Simulation summary

Formula; Case; Theory; Remark; Result
amorphous Ga-Zn oxide (Ga:Zn = 5:1); "O atom (bonded to 3 Ga; 3.82 Å from the defect) at an O vacancy holding one H (charge +1; as H on metal; the missing O was bonded to 3 Ga; nearest metals Ga at 1.6 Å, Ga at 2.0 Å, Ga at 3.0 Å, Ga at 3.1 Å and Zn at 3.3 Å)"; LAK on r2SCAN geometries; "such values missed their lab check; a learned potential made the glass; includes a lasting rearrangement of the glass"; quadrupole coupling C_Q of ¹⁷O 5.57 MHz
amorphous 3:1:1 indium-gallium-zinc oxide; "O atom (bonded to 2 In and 1 Ga; 2.41 Å from the defect) at an O vacancy holding one H (charge +1; as H on metal; the missing O was bonded to 3 In and 1 Zn; nearest metals In at 2.1 Å, In at 2.2 Å, Zn at 2.2 Å, In at 2.4 Å and Ga at 2.9 Å)"; HSE06 on r2SCAN geometries; "such values missed their lab check; a learned potential made the glass"; quadrupole coupling C_Q of ¹⁷O 6.57 MHz
amorphous In-Zn oxide (In:Zn = 1:2); "O atom (bonded to 1 In and 3 Zn; 2.40 Å from the defect) at an O vacancy (charge 0; the missing O was bonded to 2 In and 2 Zn; nearest metals Zn at 1.5 Å, Zn at 1.6 Å, In at 2.3 Å, In at 2.6 Å and Zn at 2.9 Å)"; r2SCAN; "such values missed their lab check; a learned potential made the glass"; "quadrupole coupling C_Q of ¹⁷O 1.79 MHz; field-gradient asymmetry η 0.21"
amorphous 3:2:1 indium-gallium-zinc oxide; "O atom (bonded to 1 Ga and 2 Zn; 3.07 Å from the defect) at an O vacancy with one H 2.8 Å away (charge -1; as H on metal; the missing O was bonded to 4 In; the metals nearest to the vacant site are In at 1.7 Å, In at 2.0 Å, In at 2.2 Å, In at 2.4 Å and Ga at 3.4 Å)"; r2SCAN; "such values missed their lab check; a learned potential made the glass; it may ionize in a larger cell; metals trap two of the electrons, and in HSE06 such forms are almost never as stable as charge +1"; "quadrupole coupling C_Q of ¹⁷O 4.83 MHz; field-gradient asymmetry η 0.34"
amorphous In-Ga oxide (In:Ga = 1:5); O atom (bonded to 4 Ga at 1.90 to 2.08 Å), defect-free, quenched sample 7; HSE06 on r2SCAN geometries; "such values missed their lab check; a learned potential made the glass"; quadrupole coupling C_Q of ¹⁷O 2.36 MHz
amorphous 2:3:1 indium-gallium-zinc oxide; "O atom (bonded to 1 In and 2 Ga; 3.49 Å from the defect) at an O vacancy (charge +2; the missing O was bonded to 4 In; nearest metals In at 2.0 Å, In at 2.3 Å, In at 2.3 Å, In at 2.4 Å and Ga at 3.8 Å)"; HSE06 on r2SCAN geometries; "such values missed their lab check; a learned potential made the glass; includes a lasting rearrangement of the glass"; quadrupole coupling C_Q of ¹⁷O 5.66 MHz
amorphous In-Zn oxide (In:Zn = 2:1); "O atom (bonded to 3 In; 3.77 Å from the defect) at an O vacancy (charge +2; the missing O was bonded to 3 In; nearest metals In at 1.9 Å, In at 2.2 Å, In at 2.5 Å, In at 3.0 Å and In at 3.2 Å)"; HSE06 on r2SCAN geometries; "such values missed their lab check; a learned potential made the glass"; quadrupole coupling C_Q of ¹⁷O 6.20 MHz
amorphous In-Zn oxide (In:Zn = 1:5); "O atom (bonded to 2 In and 2 Zn; 3.66 Å from the defect) at an O vacancy (charge +2; the missing O was bonded to 1 In and 3 Zn; nearest metals Zn at 2.2 Å, In at 2.3 Å, Zn at 2.3 Å, Zn at 2.5 Å and Zn at 3.3 Å)"; HSE06 on r2SCAN geometries; "such values missed their lab check; a learned potential made the glass"; quadrupole coupling C_Q of ¹⁷O 3.07 MHz
amorphous Ga-Zn oxide (Ga:Zn = 1:1); "O atom (bonded to 2 Ga and 1 Zn; 3.13 Å from the defect) at an O vacancy (charge 0; the missing O was bonded to 2 Ga and 1 Zn; nearest metals Ga at 1.5 Å, Ga at 1.7 Å, Ga at 3.5 Å, Ga at 3.6 Å and Zn at 3.6 Å)"; LAK on r2SCAN geometries; "such values missed their lab check; a learned potential made the glass; includes a lasting rearrangement of the glass"; quadrupole coupling C_Q of ¹⁷O 4.84 MHz
amorphous In-Ga oxide (In:Ga = 3:1); O atom (bonded to 3 In and 1 Ga at 1.89 to 2.36 Å), defect-free, quenched sample 8; HSE06 on r2SCAN geometries; "such values missed their lab check; a learned potential made the glass"; quadrupole coupling C_Q of ¹⁷O -2.16 MHz
amorphous 1:4:1 indium-gallium-zinc oxide; O atom (bonded to 3 Ga and 1 Zn at 1.82 to 2.14 Å), pristine, quenched model 5; HSE06 on r2SCAN geometries; "such values missed their lab check; a learned potential made the glass"; quadrupole coupling C_Q of ¹⁷O -3.26 MHz
amorphous Ga-Zn oxide (Ga:Zn = 2:1); "O atom (bonded to 2 Ga and 1 Zn; 3.49 Å from the defect) at an O vacancy (charge +2; the missing O was bonded to 3 Ga; nearest metals Ga at 2.7 Å, Ga at 2.7 Å, Ga at 3.3 Å, Zn at 3.3 Å and Ga at 3.3 Å)"; LAK on r2SCAN geometries; "such values missed their lab check; a learned potential made the glass; the sign means little, as η is near 1"; quadrupole coupling C_Q of ¹⁷O -4.62 MHz
amorphous InGaZnO4 (cooled at 3 K/ps); "O atom (bonded to 3 In and 1 Zn; 3.50 Å from the defect) at an O vacancy holding one H (charge -1; as H on metal; the missing O was bonded to 1 In, 1 Ga and 1 Zn; nearest metals Ga at 1.6 Å, In at 1.9 Å, Zn at 1.9 Å, Ga at 3.2 Å and In at 3.5 Å)"; r2SCAN; "such values missed their lab check; a learned potential made the glass; metals trap two of the electrons, and in HSE06 such forms are almost never as stable as charge +1; includes a lasting rearrangement of the glass; the sign means little, as η is near 1"; "quadrupole coupling C_Q of ¹⁷O 2.16 MHz; field-gradient asymmetry η 0.90"
amorphous InZnO_x (In/Zn = 1/1); "O atom (bonded to 1 In and 2 Zn; 3.33 Å from the defect) at an O vacancy with one H 2.0 Å away (charge -1; as H on metal; the missing O was bonded to 1 In and 3 Zn; the metals nearest to the vacant site are In at 1.6 Å, Zn at 1.9 Å, Zn at 2.1 Å, Zn at 2.6 Å and Zn at 3.3 Å)"; r2SCAN; "such values missed their lab check; a learned potential made the glass; it may ionize in a larger cell; metals trap two of the electrons, and in HSE06 such forms are almost never as stable as charge +1"; "quadrupole coupling C_Q of ¹⁷O 3.69 MHz; field-gradient asymmetry η 0.59"
amorphous InGaO_x (In/Ga = 1/1); "O atom (of a hydroxyl; neighbours Ga at 1.92 Å (which has 4 O), In at 2.15 Å (4 O); H at 0.987 Å; 0.99 Å from the defect) at an O vacancy holding two H (charge +2; as one H on metal and a hydroxyl; the missing O was bonded to 3 In and 1 Ga; nearest metals In at 2.0 Å, In at 2.2 Å, Ga at 2.4 Å, In at 2.8 Å and In at 3.8 Å)"; LAK on r2SCAN geometries; "such values missed their lab check; a learned potential made the glass"; "quadrupole coupling C_Q of ¹⁷O 7.20 MHz; field-gradient asymmetry η 0.40"
amorphous In-Ga-Zn oxide (In:Ga:Zn = 2:1:2); O atom (bonded to 1 In, 1 Ga and 1 Zn at 1.84 to 2.05 Å), defect-free, quenched sample 5; r2SCAN; "such values missed their lab check; a learned potential made the glass"; "quadrupole coupling C_Q of ¹⁷O 5.57 MHz; field-gradient asymmetry η 0.07"
amorphous 1:3:2 indium-gallium-zinc oxide; "O atom (bonded to 2 Ga and 1 Zn; to 2 Ga and 2 Zn without the defect; 2.10 Å from the defect) at an O vacancy (charge 0; the missing O was bonded to 2 Ga and 2 Zn; nearest metals Zn at 1.5 Å, Ga at 1.5 Å, Zn at 2.3 Å, Ga at 2.3 Å and Ga at 3.5 Å)"; r2SCAN; "such values missed their lab check; a learned potential made the glass"; "quadrupole coupling C_Q of ¹⁷O 5.57 MHz; field-gradient asymmetry η 0.41"
amorphous 1:3:6 indium-gallium-zinc oxide; "O atom (bonded to 1 In, 1 Ga and 1 Zn; 2.65 Å from the defect) at interstitial H (charge +1; as a hydroxyl; nearest metals Ga at 2.5 Å, Zn at 2.6 Å, In at 3.0 Å, Zn at 3.0 Å and Zn at 3.1 Å)"; r2SCAN; "such values missed their lab check; a learned potential made the glass"; "quadrupole coupling C_Q of ¹⁷O 4.49 MHz; field-gradient asymmetry η 0.35"
amorphous InGaO_x (In/Ga = 1/2); "O atom (bonded to 3 Ga; 2.76 Å from the defect) at interstitial H (charge -1; as H on metal; nearest metals Ga at 1.8 Å, In at 2.0 Å, In at 2.1 Å, Ga at 3.0 Å and Ga at 3.6 Å)"; HSE06 on r2SCAN geometries; "such values missed their lab check; a learned potential made the glass; usually not the lowest form at this charge"; quadrupole coupling C_Q of ¹⁷O 6.05 MHz
amorphous InGaO_x (In/Ga = 2/1); "O atom (bonded to 1 In and 3 Ga; 2.87 Å from the defect) at an O vacancy (charge 0; the missing O was bonded to 1 In and 2 Ga; nearest metals Ga at 1.7 Å, Ga at 2.0 Å, In at 2.4 Å, In at 2.9 Å and Ga at 3.7 Å)"; HSE06 on r2SCAN geometries; "such values missed their lab check; a learned potential made the glass; it may ionize in a larger cell"; quadrupole coupling C_Q of ¹⁷O 2.23 MHz
amorphous 2:1:3 indium-gallium-zinc oxide; O atom (bonded to 2 In and 1 Ga at 1.83 to 2.09 Å), pristine, quenched model 7; HSE06 on r2SCAN geometries; "such values missed their lab check; a learned potential made the glass"; quadrupole coupling C_Q of ¹⁷O 4.16 MHz
amorphous InZnO_x (In/Zn = 5/1); "O atom (of a hydroxyl; neighbours In at 2.22 Å (which has 5 O), In at 2.26 Å (5 O), In at 2.27 Å (6 O); H at 1.002 Å; 1.0 Å from the defect) at interstitial H (charge +1; as a hydroxyl; nearest metals In at 2.5 Å, In at 2.6 Å, In at 2.7 Å, In at 2.8 Å and Zn at 2.9 Å)"; r2SCAN; "such values missed their lab check; a learned potential made the glass"; "quadrupole coupling C_Q of ¹⁷O -4.12 MHz; field-gradient asymmetry η 0.70"
amorphous 1:2:1 indium-gallium-zinc oxide; "O atom (bonded to 1 In, 1 Ga and 1 Zn; 3.75 Å from the defect) at interstitial H (charge -1; as a hydroxyl; nearest metals Zn at 2.2 Å, Ga at 2.2 Å, In at 2.7 Å, Zn at 2.8 Å and Ga at 3.1 Å)"; HSE06 on r2SCAN geometries; "such values missed their lab check; a learned potential made the glass; metals trap two of the electrons, and in HSE06 such forms are almost never as stable as charge +1"; quadrupole coupling C_Q of ¹⁷O 4.10 MHz